Formula  Symmetry  System  Functional  Substitution energy [eV]
CsYIn2Cl6  R3  Tl substituting for In (site 2 of 2), 1 in 6  PBEsol  -0.42